Simulation summary

ZrO₂:Sb (Pca2₁, 12.5% cation-site substitution, 3.12% of O sites vacant for charge balance), fully relaxed (zero stress), one Zr₂₈Sb₄O₆₂ SQS realization, single ferroelectric domain, Voigt axes 1 ∥ long lattice vector and 3 ∥ P counted from fluorite / GGA-PBEsol (remark: not checked against measurements; uncertain, as one strain is very soft) / d31: -5.3 pm/V / d32: -3.8 pm/V / d15: -13.8 pm/V / d24: 10.7 pm/V
polar o-Hf₀.₅Zr₀.₅O₂ co-doped on the cation sublattice with Ga (12.5%) and Nb (12.5%), fully relaxed (zero stress), one Hf₁₂Zr₁₂Ga₄Nb₄O₆₄ SQS realization, single ferroelectric domain, Voigt axes 1 ∥ long lattice vector and 3 ∥ P counted from fluorite / r²SCAN+rVV10 (remark: not checked against measurements; uncertain, as one strain is very soft) / d31: -13.3 pm/V / d32: -3.3 pm/V / d15: -8.6 pm/V / d24: 12.3 pm/V
polar orthorhombic (Pca21) HfO2 with Ce on 37.5% of the cation sites, stress-free, one quasi-random Hf20Ce12O64 cell, single domain, axis 1 the long one and 3 along the polarization as counted from fluorite / r2SCAN meta-GGA (remark: not checked against measurements; the polar phase is strongly distorted) / d31: 1.3 pm/V / d32: 0.0 pm/V / d15: -1.5 pm/V / d24: 9.0 pm/V
polar orthorhombic (Pca21) Hf0.5Zr0.5O2 with Ga on 12.5% of the cation sites and Ta on 12.5% of the cation sites, stress-free, one quasi-random Hf12Zr12Ga4Ta4O64 cell, single domain, axis 1 the long one and 3 along the polarization as counted from fluorite / r2SCAN meta-GGA (remark: not checked against measurements; the polar phase is strongly distorted; uncertain, as one strain is very soft) / d31: -20.4 pm/V / d32: -3.2 pm/V / d15: -19.3 pm/V / d24: 8.1 pm/V